Simulation summary

DFT (PBEsol) run on ordered PtSe1.8Te0.2 (P1, triclinic), Nb replacing Pt (Nb(Pt)) (site 5 of 5), 1 in 10 (remark: doubtful: it includes the strain energy of another functional's geometry) finished: ΔE_sub = -0.18 eV
rev-vdW-DF2 run on intermetallic Mg3VRh4 (R-3m, rhombohedral), Au replacing Rh (Au(Rh)) (next to 7 Mg, 6 Rh and 1 V), 1 in 16 (remark: doubtful: it includes the strain energy of another functional's geometry) finished: ΔE_sub = 0.11 eV
r2SCAN meta-GGA run on CrCo2Ga (Fm-3m), Mn substituting for Cr, 1 in 8 finished: ΔE_sub = -0.64 eV
HSE06 hybrid DFT run on intermetallic Ti4MoCo3 (P4/mmm, tetragonal), Hf replacing Ti (Hf(Ti)) (next to 4 Co, 4 Mo and 6 Ti), 1 in 16 finished: ΔE_sub = 0.48 eV
HSE06 hybrid DFT run on Bi2Ge3O9 (P6_3/m, hexagonal), Ir replacing Ge (Ir(Ge)), 1 in 6 (remark: doubtful: two programs disagree under PBEsol) finished: ΔE_sub = 5.14 eV
r²SCAN+SOC run on YCu3Al2 (Cmcm), La substituting for Y, 1 in 4 (remark: doubtful: it includes the strain energy of another functional's geometry) finished: ΔE_sub = -0.13 eV
r2SCAN meta-GGA run on Cd2Zn4S5Se (Pm), Ga substituting for Cd (next to 3 S and 1 Se), 1 in 4 finished: ΔE_sub = 1.29 eV
DFT-LDA run on YIrSi3 (yttrium iridium silicide) (I4mm, tetragonal), Ge replacing Si (Ge(Si)) (5-fold site), 1 in 15 (remark: doubtful: it includes the strain energy of another functional's geometry) finished: ΔE_sub = 0.38 eV
rev-vdW-DF2 run on CdI2-type SnSe2, Pd replacing Sn (Pd(Sn)), 1 in 9 finished: ΔE_sub = 0.17 eV
r2SCAN meta-GGA run on In2Ga4AlSb7 (indium gallium aluminum antimonide) (Imm2, orthorhombic), Te replacing Sb (Te(Sb)) (next to 1 Ga and 3 In), 1 in 14 (remark: doubtful) finished: ΔE_sub = 0.23 eV
SevenNet-0+D3(BJ) (machine-learned potential) run on 2H-WS2 (P6_3/mmc, hexagonal), Sn replacing S (Sn(S)), 1 in 16 finished: ΔE_sub = 2.03 eV
PET-OMat-S (machine-learned potential) run on intermetallic Ag5Cu3 (P4mm, tetragonal), Cd replacing Cu (Cd(Cu)) (site 1 of 3), 1 in 12 finished: ΔE_sub = -0.08 eV
vdW-DF3-opt2 run on intermetallic Zr5Cu2Al (C2/m, monoclinic), Ga replacing Al (Ga(Al)), 1 in 4 (remark: doubtful: it includes the strain energy of another functional's geometry) finished: ΔE_sub = -0.13 eV
DFT (PBEsol) run on Sb4Te3 (R-3m, rhombohedral), Cd replacing Sb (Cd(Sb)) (3-fold site), 1 in 16 finished: ΔE_sub = 0.52 eV
HSE06 hybrid DFT run on Pt2Ni2GeSi (P4mm, tetragonal), Co replacing Ni (Co(Ni)), 1 in 8 finished: ΔE_sub = 0.88 eV
PET-OMAD-S (machine-learned potential) run on HfPdGe (P31m), Sb substituting for Ge (next to 6 Hf and 3 Pd), 1 in 9 (remark: doubtful: the cell isn't fully relaxed) finished: ΔE_sub = 0.93 eV